Computed values

| formula | symmetry | case | functional | remark | result |
|---|---|---|---|---|---|
| ordered Cd$_{0.75}$Hg$_{0.25}$Se$_{0.25}$Te$_{0.75}$ | P3m1, no. 156 | - | PBEsol+D3(BJ) | doubtful: it includes the strain energy of another functional's geometry | E$_f$ -0.2 eV atom⁻¹ |
| C$_6$H$_{16}$O$_{14}$ | P-1, no. 2 | biaxially strained by -1.5% in the (001) plane | r²SCAN+D3(BJ) | - | average electron effective mass 0.67 mₑ |